Compound & System & Method & Remark & Result \\
\hline
otherwise Cl-passivated Si(001)-(2 × 1) surface & reaction SiH2Br2(g) → SiH2Br* + Br* (dissociative adsorption) at the two atoms of one dimer (bare Si and bare Si), slab area 2.36 nm² per cell & transition-state theory on RPBE//r2SCAN+rVV10 & r2SCAN+rVV10 missed its lab check on barriers & log10 of the gas-surface reaction rate per available site (s⁻¹) at a reactant partial pressure of 1 Torr and 600 °C -0.5; log10 of the gas-surface reaction rate per available site (s⁻¹) at a reactant partial pressure of 1 Torr and 800 °C -0.2; log10 of the gas-surface reaction rate per available site (s⁻¹) at a reactant partial pressure of 1 Torr and 1000 °C 0.0 \\
clean Si(001)-2×1 & reaction Si2H6(g) → Si2H5* + H* (dissociative adsorption; Si2H5 goes to the Ge atom and H to the Si atom) at the two atoms of one dimer (bare Si and bare Ge), 2.36 nm² cell & transition-state theory on RPBE//r2SCAN+rVV10 & r2SCAN+rVV10 missed its lab check on barriers & log10 of the rate in s⁻¹ per unoccupied site for gas-phase reactant at 1 Torr crossing the barrier at 400 °C -2.7; log10 of the rate in s⁻¹ per unoccupied site for gas-phase reactant at 1 Torr crossing the barrier at 600 °C -1.8; log10 of the rate in s⁻¹ per unoccupied site for gas-phase reactant at 1 Torr crossing the barrier at 800 °C -1.2; log10 of the rate in s⁻¹ per unoccupied site for gas-phase reactant at 1 Torr crossing the barrier at 1000 °C -0.7 \\
amorphous SiO2 with 4.1 OH per nm² & reaction O-H* + SiH3(NSi2H6) → O-SiH2(NSi2H6)* + H2 (first ligand exchange), 1.45 nm² cell & transition-state theory on ωB97M-V//r2SCAN+rVV10 with a CCSD(T) cluster correction & r2SCAN+rVV10 missed its lab check on barriers; one patch of a glass that a learned potential made & log10 of the rate in s⁻¹ per unoccupied site for gas-phase reactant at 1 Torr crossing the barrier at 100 °C -13.3; log10 of the rate in s⁻¹ per unoccupied site for gas-phase reactant at 1 Torr crossing the barrier at 200 °C -10.6; log10 of the rate in s⁻¹ per unoccupied site for gas-phase reactant at 1 Torr crossing the barrier at 300 °C -8.9; log10 of the rate in s⁻¹ per unoccupied site for gas-phase reactant at 1 Torr crossing the barrier at 400 °C -7.7; log10(k/s⁻¹) from the adsorbed state at 100 °C -10.3; log10(k/s⁻¹) from the adsorbed state at 200 °C -5.7 \\
chlorine-terminated germanium (111) with one Ge-Cl bond per top-layer atom & etch step (*Ge)3GeCl + HF(g) → (*Ge)3GeF + HCl(g) (HF replacing Cl), supercell cross-section 1.25 nm² & transition-state theory on HSE06-D3(BJ)//r2SCAN+rVV10 & r2SCAN+rVV10 missed its lab check on barriers & log10 of the forward rate per vacant site (s⁻¹) from the gas at a reactant partial pressure of 1 Torr and 25 °C -16.5; log10 of the forward rate per vacant site (s⁻¹) from the gas at a reactant partial pressure of 1 Torr and 250 °C -8.3; log10 of the forward rate per vacant site (s⁻¹) from the gas at a reactant partial pressure of 1 Torr and 600 °C -3.9; log10(k/s⁻¹) for barrier crossing from the adsorbed state at 25 °C -9.8 \\
bare palladium (111) facet & etch step CHF3(g) → CHF2 (on 1 Pd) + F (on 3 Pd) (CHF3 breaking its C-F bond), 1.05 nm^2 surface supercell & transition-state theory on RPBE//r2SCAN+rVV10 & not checked against measurements; its electronic state is in doubt & base-10 logarithm of the forward rate per unoccupied site in s⁻¹, from the gas at 1 Torr, 25 °C -39.8; base-10 logarithm of the forward rate per unoccupied site in s⁻¹, from the gas at 1 Torr, 250 °C -21.5; base-10 logarithm of the forward rate per unoccupied site in s⁻¹, from the gas at 1 Torr, 600 °C -11.4 \\
stepped (0001) surface of 4H-SiC (bilayer step height), all other surface sites capped by H & reaction H(g) + Cl* → HCl(g) (abstraction by a radical) at a surface C atom at a step's edge, with an H-terminated C neighbour, 2.62 nm² supercell & transition-state theory on ωB97M-V//r2SCAN+rVV10 with a CCSD(T) cluster correction & r2SCAN+rVV10 missed its lab check on barriers & log10 of the rate in s⁻¹ per unoccupied site for gas-phase reactant at 1 Torr crossing the barrier at 1100 °C 5.3; log10 of the rate in s⁻¹ per unoccupied site for gas-phase reactant at 1 Torr crossing the barrier at 1350 °C 5.4 \\
H-covered AlN(0001) & reaction AlCl3(g) + H* → AlCl2* + HCl(g) (exchange with a surface group; the molecule's Cl atom bonds to the surface group's H atom, and the rest of the molecule stays on the surface) at a surface Al atom, H on three top atoms in four, 1.00 nm² cell & transition-state theory on rev-vdW-DF2//r2SCAN+rVV10 & not checked against measurements; a higher saddle may lie on the way; a lower path may exist; the barrier may be largely the molecule's release from another site & log10 of the rate in s⁻¹ per unoccupied site for gas-phase reactant at 1 Torr crossing the barrier at 1100 °C 1.8; log10 of the rate in s⁻¹ per unoccupied site for gas-phase reactant at 1 Torr crossing the barrier at 1350 °C 1.8; log10 of the rate in s⁻¹ per unoccupied site for gas-phase reactant at 1 Torr crossing the barrier at 1600 °C 1.9; log10(k/s⁻¹) from the adsorbed state at 1100 °C 4.2; log10(k/s⁻¹) from the adsorbed state at 1350 °C 5.7; log10(k/s⁻¹) from the adsorbed state at 1600 °C 6.8 \\